According to PET-OMAD-S (machine-learned potential), WSO2 [P4/mmm] (remark: doubtful: the cell and its end members may not have kept one structure) has a mixing energy relative to WO3 and WS3 in the Pm-3m structure of 4.297 meV/atom.

At the DFT (LDA) level, WS2O [P4/mmm] (remark: doubtful: it includes the strain energy of another functional's geometry) shows a mixing energy relative to WO3 and WS3 in the Pm-3m structure of -7.848 meV/atom.

According to PET-MAD-S 1.6 (machine-learned potential), W2S3O3 [Fmmm] (remark: doubtful: the cell and its end members may not have kept one structure) has a mixing energy relative to WO3 and WS3 in the Pm-3m structure of 92.71 meV/atom.